Simulation summary

formula	case	method	remark	change in adsorbate binding energy from the clean surface (positive = weakened, negative = strengthened) [eV]
CH3OH adsorbate on the Ru(10-15) slab with a pre-existing adlayer of 1.8 Cp rings/nm²	lateral cell area: 1.69 nm²	rev-vdW-DF2	this method missed its lab check on clean surfaces; the clean surface's cell may differ in width	0.20
Mo(N(CH3)2)4 adsorbed on Mo(110) precovered with 5.7 CH3 per nm²	lateral cell area: 1.75 nm²	r²SCAN+rVV10//rev-vdW-DF2	the same calculation in rev-vdW-DF2 missed its lab check on clean surfaces; an adsorbed state may be short-lived	3.60